{"compound": "cubic MgCo2O4 (magnesium cobaltite)", "space_group": "Fd-3m", "method": "r2SCAN", "net magnetic moment [μB/atom]": 0.00}
{"compound": "La4GeTe3", "space_group": "Cmmm", "method": "PBEsol", "net magnetic moment [μB/atom]": 0.00}